At the HSE06 ΔSCF on r²SCAN geometries level, an In atom (neighbours O at 2.10, 2.11, 2.20 and 2.21 Å; H at 1.83 Å; nearest metal Zn at 3.18 Å; 1.83 Å from the defect) at two interstitial H from a split H2 (charge 0; as one H on metal and a hydroxyl; the metals nearest to either H are In at 1.8 Å, Zn at 2.3 Å, Zn at 2.4 Å, In at 2.8 Å and In at 2.8 Å) in In-Zn-O in the amorphous phase (In:Zn at. ratio 5:1) (remark: not checked against measurements; a learned potential made the glass) shows a XPS chemical shift ΔEb of the In 3d level relative to its mean in the defect-free film of -0.40 eV.